Computed values

1. Ba3Ge2Se7 (P21/c, No. 14): r²SCAN+rVV10 density 5.08 g/cm³, energy above competing phases 8 meV/atom, cohesive energy 4.25 eV/atom
2. Dy3MoO7 (C2221): DFT-HSE06 (remark: 4f levels left out) computed band gap 1.31 eV